Compound, Space group, Theory, Remark, Result
CuTeSeCl, P21/c, r2SCAN+rVV10, -, bulk elastic modulus 23 GPa
Sr2Rh4GaSb3 (strontium rhodium gallium antimonide), "P-4m2, no. 115", DFT-r2SCAN, -, stiffness coefficient c11 140 GPa; stiffness coefficient c12 67.2 GPa; stiffness coefficient c13 99.8 GPa; stiffness coefficient c33 143 GPa; stiffness coefficient c44 43.3 GPa; stiffness coefficient c66 18.6 GPa
intermetallic ZrGa2Al, "P4/mmm, no. 123", DFT-r2SCAN, -, unscreened free-electron (Drude) plasma energy 7.23 eV; lowest unscreened intraband plasma energy over electric-field directions 6.94 eV; lowest plasmon energy 15.44 eV; plasmonic FOM (−Re ε/Im ε) at 633 nm 0.30; solar-weighted absorptance of an optically thick sample 33 %; T_lum (film thickness 10 nm) 27 %
YbAgAuSi2 (ytterbium silver gold silicide), "I-4m2, no. 119", DFT-r2SCAN, -, unscreened plasma frequency 4.55 eV; RMS Fermi velocity 6.08 ×10⁵ m/s; interconnect figure of merit ρλ 14.7 ×10⁻¹⁶ Ω m²; minimum plasma energy ħω_p 4.32 eV; maximum Drude plasma frequency 4.97 eV; ρλ product along the best axis 12.1 ×10⁻¹⁶ Ω m²
α-terbium metaborate, -, r2SCAN shifted to the HSE06 gap, 4f levels left out, "E_onset (direct absorption, α = 1/μm) 7.76 eV; theoretical absorption edge offset above Eg 0.21 eV; E_onset (direct absorption, α = 10/μm) 8.42 eV; α_direct at λ = 589 nm 0.00 per μm; ideal solar cell efficiency for a 0.5 μm thick absorber with direct absorption only 0.0 %"
LaY4Bi5, Immm, r2SCAN+rVV10, -, ρλ figure of merit along the worst transport axis 87.1 ×10⁻¹⁶ Ω m²
Zr3Ni2RuGa3, P-62m, DFT-r2SCAN, -, unscreened free-electron (Drude) plasma energy 2.46 eV; lowest unscreened intraband plasma energy over electric-field directions 1.67 eV; lowest plasmon energy 16.98 eV; solar-weighted absorptance of an optically thick sample 49 %; T_lum (film thickness 10 nm) 19 %; spectral width of the indefinite-permittivity range 0.00 eV
Sb1 Sc2 Si1, "Cmcm, no. 63", DFT-r2SCAN, -, electric field gradient Vzz at Si -2.69 ×10²¹ V/m²; Si-site field-gradient asymmetry parameter 0.60; electric field gradient Vzz at Sb 3.51 ×10²¹ V/m²; Sb-site field-gradient asymmetry parameter 0.57; magnitude of e²qQ/h at the Sb site 46.1 MHz; highest-frequency Sb NQR line 13.1 MHz
CaY2S3, P-3m1, DFT-r2SCAN, -, position of the reflectivity dip 400 nm; reflectivity at the dip 5 %
intermetallic La4AgIn, "P21/m, no. 11", DFT-r2SCAN, -, magnetic moment per atom 0.03 Bohr magnetons per atom
intermetallic ZrMnFe, "Imma, no. 74", DFT-r2SCAN, -, mean imaginary part of the interband dielectric function from 800 to 2500 nm 39
Sr2H3B5O11, C2, DFT-r2SCAN, -, energy above the convex hull 0.0 meV/atom; cohesive energy 5.98 eV per atom; ρ 3.27 g/cm^3